Task: estimate the r2SCAN result for LaMn6Sn2Ge4 (P6/mmm).
Answer: bulk modulus B_0 70 GPa

Q: What does r2SCAN give for the (11-23) surface of HfZr (P-6m2)?
A: The specific surface energy is 2.08 J m⁻².